First-principles data

At the SevenNet-l3i5 (machine-learned potential) level, a neutral vacant Se site in Zn₃SSeTe (Imm2) (30-atom supercell, referenced to the pure elements) shows a defect formation energy of 3.50 eV.
According to r²SCAN+SOC, neutral Si on the Te site in a sheet of Si₂Te (Si-rich environment, 24 atoms per supercell) (remark: doubtful: it includes the strain energy of another functional's geometry) has a defect formation energy of 1.46 eV.
According to rVV10, a neutral vacant Sn site (site 2 of 2) in ZrTiSn₂Se₈ (P3m1) (48-atom supercell, referenced to the pure elements) (remark: doubtful) has a defect formation energy of 3.76 eV.
According to PET-OMat-S (machine-learned potential), a neutral vacant Au site in TiAu₂Ga (P4/mmm) (32-atom supercell, referenced to the pure elements) has a defect formation energy of 1.05 eV.
At the PET-OMAD-S (machine-learned potential) level, a neutral Ba vacancy in Ba2Pd6GeAs (R-3m) (30-atom cell, from the pure elements) shows a defect formation energy of 3.55 eV.
According to HSE, a neutral Mo interstitial in Sr₄MoAlO₈ (Cmmm) (28-atom supercell, referenced to the pure elements) (remark: doubtful: it includes the strain energy of another functional's geometry) has a defect formation energy of 6.87 eV.
At the r²SCAN+D3(BJ) level, a neutral vacant Al site (site 2 of 2) in In₃Al₃B₂N₈ (Cmm2) (32-atom supercell, referenced to the pure elements) (remark: doubtful: it includes the strain energy of another functional's geometry) shows a defect formation energy of 7.75 eV.
According to rVV10, a neutral vacant Se site (next to 3 Cu and 1 Hf) in Cu₂HfSe₃ (P2₁/m) (24-atom supercell, referenced to the pure elements) has a defect formation energy of 2.74 eV.
At the MS1 level, a neutral vacant S site in Ca₄Sb₂S (I4̄2d) (28-atom supercell, referenced to the pure elements) (remark: doubtful: it includes the strain energy of another functional's geometry) shows a defect formation energy of 4.43 eV.
At the r²SCAN level, a neutral vacant Zn site in Ba₂ZnO₂Cl₂ (C2/m) (28-atom supercell, referenced to the pure elements) shows a defect formation energy of 5.28 eV.
According to PET-OMat-S (machine-learned potential), neutral Ni on the In site in Ti₂Pd₂Ni₂InAl (P4̄m2) (32-atom supercell, referenced to the pure elements) has a defect formation energy of 0.71 eV.
According to DFT-LDA, neutral In on the Cr site in CrPd₆In (P4/mmm) (32-atom supercell, referenced to the pure elements) (remark: doubtful: it includes the strain energy of another functional's geometry) has a defect formation energy of -1.66 eV.
At the HSE level, a neutral La vacancy in LaCr2Si2C (P4/mmm) (24-atom cell, from the pure elements) (remark: doubtful: it includes the strain energy of another functional's geometry) shows a defect formation energy of 0.36 eV.
According to N12, a neutral vacant Bi site in Sc₅Bi₄Te (I4/m) (30-atom supercell, referenced to the pure elements) (remark: doubtful: it includes the strain energy of another functional's geometry) has a defect formation energy of 2.84 eV.
According to HSE06+D3(BJ), a neutral vacant Br site in ZrBr₂I₂ (P1̄) (30-atom supercell, referenced to the pure elements) (remark: doubtful: it includes the strain energy of another functional's geometry) has a defect formation energy of 2.96 eV.
At the GGA-PBEsol level, a neutral vacant Ir site in TiV₂Ir (F4̄3m) (32-atom supercell, referenced to the pure elements) shows a defect formation energy of 5.14 eV.